Computed values

At the PET-OMAD-S (machine-learned potential) level, Ti2GeSi3 [C222] shows a volume per atom of 14.2 A^3/atom.
At the r2SCAN level, BeSc2P2Se [#187] (remark: doubtful: the cell is unstable against strain in DFT) shows a C11 of 97.82 GPa, a C12 of 41.87 GPa, a C13 of 47.06 GPa, a C33 of 173.9 GPa and a C44 of -21.52 GPa.
According to PBEsol, Ta2CSi [#166] has a cell parameter a of 3.108 angstrom, a cell length c of 19.76 angstrom, a ρ_calc of 12.11 g/cm^3 and a mean distance to the closest neighbouring atom of 2.308 angstrom.
According to PBE, TiPtSiGe [#31] (+3% uniaxial strain along [100]) has a volume per atom of 16.3 A^3/atom.
At the GFN1-xTB (tight binding) level, GeSi15 [Amm2] (+1% biaxial strain in the (010) plane) shows a reciprocal of the direction-averaged inverse hole effective mass of 0.301 m_0, an elastic strain energy of 2.260 meV atom⁻¹ and a ⟨σ∥⟩ (tension positive) of 1.621 GPa.
At the SCAN level, MgSnGe2Sb4 [#8] (-1.5% uniaxial strain along [010]) shows a DOS near EF (about ±0.2 eV) of 0.356 states/eV per atom.
At the PBE level, ZrTaN2 [P-6m2] (on the lattice of ZrMoN2) shows a mean distance to the closest neighbouring atom of 2.112 angstrom and a mean distance between the tantalum site and the 5 closest atoms of 2.160 angstrom.
According to r2SCAN, MoNb2N3 [#164] has a DOS near EF (about ±0.2 eV) of 0.530 states/eV per atom.
According to PBEsol, LiIn [Fd-3m] (remark: without LO-TO splitting) has a highest-frequency Γ mode without LO–TO splitting of 285 cm⁻¹.
At the r2SCAN level, a nanosheet of CoO2 (+3.2% uniaxial strain in its plane, at right angles to a shortest lattice vector, other dimensions held) shows a magnetic moment of 0.33 μB/atom.
At the SevenNet-0 (machine-learned potential) level, HfZrC2 [P4/mmm] (-0.5% uniaxial strain along [001]) shows a volume per atom of 12.8 A^3/atom.
At the LDA level, Fe [#225] (remark: doubtful) shows a maximum spin magnetic moment on a single atom of 0.022 μ_B. Experimentally, Fe (fcc, Fm-3m) has an ordered moment of 0.7 μB (for Fe, metastable fcc phase).